DFT results

| crystal | case | functional | remark | deformation energy vs. the unstressed lattice [meV per formula unit] | mean in-plane stress (positive for tension) [GPa] |
|---|---|---|---|---|---|
| Ruddlesden-Popper phase Ba4Hf3O10 | (001) film at -2% biaxial strain, space group Cmce | PBEsol | not checked against measurements | 203.1 | -6.1 |
| Ruddlesden-Popper phase Ca4Zr3O10 | (001) film at +2% biaxial strain, space group Pc | r2SCAN+rVV10 | not checked against measurements; the Ruddlesden-Popper cell can't hold tilts that may lower it | 204.4 | 4.6 |
| Ruddlesden-Popper phase Sr4Hf3O10 | (001) film at +2% biaxial strain, space group P21/c | PBEsol | not checked against measurements; the Ruddlesden-Popper cell can't hold tilts that may lower it | 156.8 | 5.2 |
| perovskite modification of NaTaO3 | (001) film at +2% biaxial strain, space group Cm | PBEsol | not checked against measurements | 41.0 | 5.3 |